First-principles data

[HISS] O interstitial in amorphous Ga-Zn-O (Ga:Zn = 1:1), peroxide site, bond lengths at q = 0: O–Zn 1.96 and 1.98 Å on one end, O–Ga 1.91 Å and O–Zn 2.17 Å on the other, E_F = E_C, μ_O = ½E(O₂) (remark: a learned potential made the glass; not checked against measurements, and a related check on crystals missed; a single hole may be bound too weakly; one site in one model): formation energy (charge -1) = -0.36 eV
[HSE06] an O vacancy near the interface of amorphous SiO2 on amorphous InGaZnO4 (model 2), 5.7 Å into the amorphous SiO2 from interface 1, at a site bonded to 2 Si, Fermi level at the VBM of amorphous InGaZnO4, against O2 molecules (remark: one site in one model; not checked against measurements): formation energy (charge +2) = 1.77 eV, formation energy (charge +1) = 4.69 eV, formation energy (charge 0) = 5.06 eV
[rev-vdW-DF2] Al(CH3)Cp adsorbed on Al-terminated Al3Ti(110) (remark: this method missed its lab check): formation energy (against Al(s), CH4(g) and H2(g)) = 5.24 eV
[rev-vdW-DF2] CH₂CH₂CHCHCH ring adsorbed on Co(0001) (remark: this method missed its lab check): formation energy (against CH4(g) and H2(g)) = 4.12 eV
[HISS] substitutional F on the O site in amorphous In-Ga-O (In:Ga = 1:5), O position with first-shell Ga at 1.87, 1.91, 1.92 Å in the undefected host, E_F at the CB minimum, (1/2)F₂ and (1/2)O₂ as energy references (remark: a learned potential made the glass; not checked against measurements; one site in one model; includes a lasting rearrangement of the glass): formation energy (charge +1) = -0.06 eV, formation energy (charge -1) = 0.62 eV
[RPBE//rev-vdW-DF2] CH3N adsorbed on Cu(111) (remark: the same calculation in rev-vdW-DF2 missed its lab check): formation energy (against CH4(g), NH3(g) and H2(g)) = 2.30 eV
[r2SCAN] interstitial oxygen in low-density amorphous InGaZnO₄ (5.53 g/cm³), at a site where it rests at charge 0 as a peroxide ion, with O bonded to Ga at 1.86 Å, and O bonded to Zn at 2.12 Å, Zn at 2.14 Å, In at 2.22 Å, Fermi level at the conduction band minimum, against ½O2 (remark: a learned potential made the glass; not checked against measurements, and a related check on crystals missed; one site in one model): formation energy (charge 0) = 0.55 eV, formation energy (charge -2) = -0.53 eV
[optB88-vdW//rev-vdW-DF2] Ta(cyclo[CCHCHCHCH]) adsorbed on Si-terminated TaSi2(10-12) (remark: the same calculation in rev-vdW-DF2 missed its lab check): formation energy (against Ta(s), CH4(g) and H2(g)) = 4.24 eV